Calculated properties

Calculations on the etch step (*O)2SiF2 + HF(g) + H2O(g) → (*O)SiF3 + *OH + H2O(g) (HF breaking the Si-O back bond, with H2O as the proton's relay; once the site has reacted with 1 HF) on a-SiO₂, surface OH number density = 4.1 per nm² (site with one Si atom initially bonded to two F (1.57, 1.58 Å) and two O (1.59, 1.61 Å), 1.45 nm² surface cell) with ωB97M-V//r2SCAN+rVV10 with a CCSD(T) cluster correction (remark: not checked against measurements; one patch of a glass that a learned potential made; one site of one small amorphous model; the surface is metastable, as it has a lower form) yield a total binding energy of the two co-adsorbed molecules before reaction (negative if bound) of -1.28 eV, an overall reaction energy, separated reactants to separated products of -0.57 eV, a reaction energy before product desorption, relative to the separated reactants of -1.06 eV and a desorption energy of the gaseous reaction product of 0.49 eV.
Calculations on the etch step (*Si)Ge(OH)3 + HF(g) + H2O(g) → *SiH + GeF(OH)3(g) + H2O(g) (HF breaking the last Ge-Si back bond, with H2O as the proton's relay) on Si(111) with one H bonded to every outermost Si atom (cell area 1.15 nm²) with ωB97M-V//r2SCAN+rVV10 (remark: not checked against measurements) yield a total binding energy of the two co-adsorbed molecules before reaction (negative if bound) of -1.06 eV, an overall reaction energy, separated reactants to separated products of -0.03 eV, a reaction energy before product desorption, relative to the separated reactants of -0.77 eV and an E_des of both gaseous products of 0.74 eV.